DFT results

polar orthorhombic (Pca21) Hf0.5Zr0.5O2 with Y on 6.25% of the cation sites and F on 3.12% of the anion sites, stress-free, one quasi-random Hf15Zr15Y2O62F2 cell | HSE | mean static permittivity (at fixed strain) 22.3 | static permittivity along the long axis a (at fixed strain) 19.3 | static permittivity along b (at fixed strain) 23.7 | static permittivity along the polar axis c (at fixed strain) 23.7
tetragonal P42/nmc phase of HfO2 with Gd (3.12% of cation sites) and Sc (3.12% of cation sites), charge-balanced by vacancies on 1.56% of the O sublattice, stress-free, one quasi-random Hf30GdScO63 cell | r2SCAN+rVV10 (remark: this method missed its lab check; the tetragonal cell is distorted, and is tetragonal only on average) | mean static permittivity (at fixed strain) 36.7 | lowest principal static permittivity (at fixed strain) 19.4 | middle principal static permittivity (at fixed strain) 41.1 | highest principal static permittivity (at fixed strain) 49.6
PbTiO3 with the perovskite structure, (001) film at 0% biaxial strain, space group Amm2, pseudocubic axes a ≤ b, single domain at 0 K and fixed strain | GGA-PBEsol (remark: the same calculation in r2SCAN+rVV10 missed its lab check; functionals disagree over twofold along one direction; the cell is polar, so this may be a frozen ferroelectric's response) | mean static permittivity 290 | static permittivity normal to the film 331 | static permittivity along a 269 | static permittivity along b 269 | static permittivity along c 331
polar Pca2₁ phase of HfO2 with 12.5 cat.% La and 12.5 cat.% Nb, stress-free, one quasi-random Hf24La4Nb4O64 cell | GGA-PBEsol | mean static permittivity (at fixed strain) 30.7 | static permittivity along the long axis a (at fixed strain) 24.0 | static permittivity along b (at fixed strain) 31.1 | static permittivity along the polar axis c (at fixed strain) 37.0
monoclinic ZrO2, space group P21/c, doped with barium (6.25% of cation sites) and containing 3.12% compensating oxygen vacancies, clamped to the polar phase's (001) plane at +2% biaxial strain, in its own lowest orientation, one quasi-random Zr30Ba2O62 cell | DFT-LDA (remark: not checked against measurements) | mean static permittivity (at fixed strain) 19.6 | static permittivity normal to the film (at fixed strain, with its long axis in the film's plane and its twofold axis in the film's plane) 21.8 | mean optical permittivity 5.21 | lowest principal static permittivity (at fixed strain) 16.7 | middle principal static permittivity (at fixed strain) 20.2 | highest principal static permittivity (at fixed strain) 21.8
Ti-doped m-Hf0.5Zr0.5O2 (P21/c), 6.25 cat% Ti, clamped to the polar phase's (001) plane at 0% biaxial strain, in its own lowest orientation, one quasi-random Hf15Zr15Ti2O64 cell | DFT-LDA (remark: not checked against measurements) | mean static permittivity (at fixed strain) 19.6 | static permittivity normal to the film (at fixed strain, with its long axis along the film's normal and its twofold axis in the film's plane) 15.9 | mean optical permittivity 5.31 | lowest principal static permittivity (at fixed strain) 15.6 | middle principal static permittivity (at fixed strain) 20.9 | highest principal static permittivity (at fixed strain) 22.2
Ge-doped m-Hf0.5Zr0.5O2 (P21/c), 6.25 cat% Ge, clamped to the polar phase's (111) plane at -2% biaxial strain, in its own lowest orientation, one quasi-random Hf15Zr15Ge2O64 cell | r²SCAN (remark: not checked against measurements; the monoclinic phase is strongly distorted) | mean static permittivity (at fixed strain) 21.0 | static permittivity normal to the film (at fixed strain, with its long axis at about 55° to the film's normal, its twofold axis at about 55° to the film's normal and the normal within its acute angle) 19.6 | mean optical permittivity 4.67 | lowest principal static permittivity (at fixed strain) 15.6 | middle principal static permittivity (at fixed strain) 21.0 | highest principal static permittivity (at fixed strain) 26.4
perovskite SrTiO3 with 2 Y substituting for Sr and 1 Sr vacancy per 4 formula units, lowest arrangement found, stress-free, space group Pm, pseudocubic axes a ≤ b ≤ c, single domain at 0 K and fixed strain | r2SCAN+rVV10 with PBEsol's Born charges and ε∞ (remark: this method missed its lab check; the cell is polar, so this may be a frozen ferroelectric's response; omits the quantum motion that keeps real SrTiO3 non-polar) | mean static permittivity 55.9 | static permittivity along a 51.8 | static permittivity along b 32.7 | static permittivity along c 83.1